1. 4H-SiC, Mg_C center, 4H, C k site, +4 charge state, off-center Mg, resembling a vacancy–interstitial pair: DFT-HSE06 (remark: from a small supercell, whose images affect the defect strongly) minimum magnesium–carbon separation within the combined coordination environment of Mg and its starting site 2.13 angstrom, minimum magnesium–silicon separation within the combined coordination environment of Mg and its starting site 2.35 angstrom, d(Mg–Si) for the 2nd–3rd closest Si neighboring Mg or its starting site 2.45 angstrom, distance r(Mg–Si) to the 4th nearest Si (counting atoms neighbouring Mg or its site before relaxation) 2.89 angstrom